SrB2PtO6 in R-3, #148, at 2 GPa; revPBE0; calculated band gap: 4.8 eV
Zn2In3 in P-3m1, #164; r²SCAN; atomic volume: 23 A^3/atom
Ga3B2P5 in R3m, #160; r²SCAN; atomic volume: 17 A^3/atom
A15 Nb3Os; PBEsol; bulk modulus B: 245 GPa
orthorhombic Sb2Se3, (100) plane strained biaxially by -3%; optB88-vdW; calculated minimum direct band gap: 0.819 eV; vs measured: unstrained Sb2Se3 (orthorhombic, Pnma): smallest direct gap = 1.17 eV (298 K)
In2Al5As4Sb3 in R3m, #160; MACE-MPA-0 (machine-learned potential); elastic constant C44: 19.71 GPa; Poisson's ratio (Voigt–Reuss–Hill average): 0.316; Vickers hardness (empirical model): 3.448 GPa; vL (polycrystal): 4.375 km/s; transverse sound velocity vt of the polycrystalline aggregate: 2.268 km/s; Debye temperature derived from elastic moduli: 250.4 K
Mn3Ga2Al in Cmmm, #65; PBEsol; bulk modulus B: 151 GPa
GeTe in R-3m; LDA; formation energy: -0.1 eV per atom; vs measured: GeTe (R3m): formation enthalpy = -33.5 kJ/mol